Simulation summary

r²SCAN+SOC gives CaBeCl4 (I41/amd) a magnitude of the valence-band spin splitting of 0.00 meV, a VB spin-splitting coefficient α of 0.00 eV Å, a spin splitting Δ_CB of 0.00 meV and a conduction-band spin-splitting coefficient α of 0.00 eV Å.
r²SCAN+SOC predicts that germanium difluoride (GeF₂) (P2₁2₁2₁) has a magnitude of the valence-band spin splitting of 0.00 meV and a spin splitting Δ_CB of 59 meV.
r²SCAN+SOC gives BaBiMgF₇ (P2₁/c) a magnitude of the valence-band spin splitting of 0.00 meV, a VB spin-splitting coefficient α of 0.00 eV Å, a spin splitting Δ_CB of 0.00 meV and a conduction-band spin-splitting coefficient α of 0.00 eV Å.
r²SCAN+SOC gives RbAu₂SbSe₄ (I222) a magnitude of the valence-band spin splitting of 45 meV, a VB spin-splitting coefficient α of 0.30 eV Å, a spin splitting Δ_CB of 7 meV and a conduction-band spin-splitting coefficient α of 0.18 eV Å.